First-principles data

cubic magnesium [Im-3m], crystal structure from r2SCAN by r2SCAN (remark: the lattice has imaginary phonons at 295 K in one or more functionals) -> ballistic conductance per area (across the (001) plane) 0.801 ×10¹⁵ S/m², ballistic conductance per area (across the (110) plane) 0.822 ×10¹⁵ S/m², ballistic conductance per area (across the (111) plane) 0.832 ×10¹⁵ S/m²
tetragonal Au2Be [I4/mmm] by r2SCAN (remark: not checked against measurements) -> ballistic conductance per area (across the (001) plane) 0.847 ×10¹⁵ S/m², ballistic conductance per area (across the (100) plane) 0.870 ×10¹⁵ S/m², ballistic conductance per area (across the (110) plane) 0.842 ×10¹⁵ S/m², ballistic conductance per area (across the (101) plane) 0.860 ×10¹⁵ S/m², ballistic conductance per area (across the (111) plane) 0.859 ×10¹⁵ S/m², ballistic conductance per area (mean over all planes) 0.865 ×10¹⁵ S/m²